compound  case  functional  remark  shortest pseudocubic lattice parameter [angstrom]  length of the middle pseudocubic axis [angstrom]  longest edge of the pseudocubic cell [angstrom]
Er-substituted Pbca ZrO₂ (antipolar orthorhombic), Er/(all cations) = 6.25%, compensating O vacancy site fraction = 1.56%  fully relaxed Zr₃₀Er₂O₆₃ supercell, one special quasi-random structure  r2SCAN meta-GGA  not checked against measurements  5.061  5.125  5.280
Hf₀.₅Zr₀.₅O₂:Sn (6.25 cat%) in the monoclinic P21/c phase  Hf₁₅Zr₁₅Sn₂O₆₄ SQS supercell, one configuration, matched to the polar phase's (001) plane at +2% biaxial strain, own lowest-energy orientation  r2SCAN meta-GGA  not checked against measurements  5.142  5.148  5.381
tetragonal polymorph of Hf₀.₅Zr₀.₅O₂ (P42/nmc) with 6.25% of its cation sites taken by Ca and 6.25% by W  fully relaxed Hf₁₄Zr₁₄Ca₂W₂O₆₄ supercell, one special quasi-random structure  r2SCAN+rVV10  not checked against measurements; the tetragonal cell is distorted, and is tetragonal only on average  5.080  5.088  5.231
antipolar orthorhombic (Pbca) ZrO2 with Ti on 6.25% of the cation sites  clamped to the polar phase's (001) plane at -1% biaxial strain, in its own lowest orientation, one quasi-random Zr30Ti2O64 cell  r2SCAN meta-GGA  not checked against measurements  5.002  5.095  5.235
tetragonal (P42/nmc) HfO2 with Zr on 25% of the cation sites, with the dopants filling adjacent cation planes in turn, normal to the polar phase's b axis  stress-free, Hf24Zr8O64 cell  r2SCAN+rVV10  -  5.055  5.055  5.184
Ga-doped m-Hf₀.₅Zr₀.₅O₂ (P21/c), 6.25 cat% Ga, with 1.56% compensating O vacancies  Hf₁₅Zr₁₅Ga₂O₆₃ SQS supercell, one configuration, matched to the polar phase's (111) plane at +3% biaxial strain, own lowest-energy orientation  r2SCAN+rVV10  not checked against measurements  4.979  5.146  5.306
Lu-Nb co-doped m-HfO₂ (P21/c), 12.5 cat% Lu and 12.5 cat% Nb  fully relaxed Hf₂₄Lu₄Nb₄O₆₄ supercell, one special quasi-random structure  DFT-LDA  not checked against measurements  5.051  5.152  5.211
tetragonal (P42/nmc) phase of ZrO₂ doped with Nd on 6.25% of cation sites, with 1.56% of the O sites vacant for charge compensation  Zr₃₀Nd₂O₆₃ SQS supercell, one configuration, matched to the polar phase's (001) plane at +2% biaxial strain, own lowest-energy orientation  r2SCAN+rVV10  not checked against measurements; the tetragonal cell is distorted, and is tetragonal only on average  5.092  5.185  5.401
HfO₂ in the antipolar orthorhombic phase, space group Pbca (No. 61)  film constrained in plane to the (111) net of the polar phase, biaxially strained by -2%, in its own energetically favored orientation  r2SCAN meta-GGA  not checked against measurements  4.974  5.027  5.194
tetragonal (P42/nmc) phase of Hf₀.₅Zr₀.₅O₂ doped with Mg on 3.12% of cation sites, with 1.56% of the O sites vacant for charge compensation  Zr₁₆Hf₁₅MgO₆₃ SQS supercell, one configuration, matched to the polar phase's (001) plane at +1% biaxial strain, own lowest-energy orientation  DFT (PBEsol)  not checked against measurements; the tetragonal cell is distorted, and is tetragonal only on average  5.042  5.083  5.286
antipolar orthorhombic (Pbca) ZrO2 with Gd on 6.25% of the cation sites and compensating vacancies on 1.56% of the O sites  clamped to the polar phase's (111) plane at +2% biaxial strain, in its own lowest orientation, one quasi-random Zr30Gd2O63 cell  DFT (PBEsol)  not checked against measurements  5.095  5.142  5.295
monoclinic (P21/c) Hf0.5Zr0.5O2 with Ba on 3.12% of the cation sites and compensating vacancies on 1.56% of the O sites  clamped to the polar phase's (111) plane at +1% biaxial strain, in its own lowest orientation, one quasi-random Zr16Hf15BaO63 cell  r2SCAN+rVV10  not checked against measurements  4.946  5.110  5.309
polar Pca2₁ Hf₀.₅Zr₀.₅O₂ containing Y on 6.25% of cation sites together with compensating O-site vacancies on 1.56% of O sites  Hf₁₅Zr₁₅Y₂O₆₃ SQS supercell, one configuration, matched to the polar phase's (111) plane at -3% biaxial strain, own lowest-energy orientation  r2SCAN meta-GGA  not checked against measurements  5.032  5.068  5.203
Ce-doped t-HfO₂ (P42/nmc, 12.5% cation substitution, dopants clustered on adjacent sites)  relaxed lattice, Hf₂₈Ce₄O₆₄ simulation cell  r2SCAN meta-GGA  the tetragonal cell is distorted, and is tetragonal only on average  5.111  5.142  5.259
polar orthorhombic (Pca21) ZrO2 with Sr on 3.12% of the cation sites and compensating vacancies on 1.56% of the O sites  clamped to the polar phase's (111) plane at +3% biaxial strain, in its own lowest orientation, one quasi-random Zr31SrO63 cell  DFT-LDA  not checked against measurements  5.087  5.098  5.268
tetragonal (P42/nmc) phase of Hf₀.₅Zr₀.₅O₂ doped with Sc on 6.25% of cation sites, with 1.56% of the O sites vacant for charge compensation  Hf₁₅Zr₁₅Sc₂O₆₃ SQS supercell, one configuration, matched to the polar phase's (111) plane at -2% biaxial strain, own lowest-energy orientation  DFT-LDA  not checked against measurements; the tetragonal cell is distorted, and is tetragonal only on average  4.996  5.002  5.095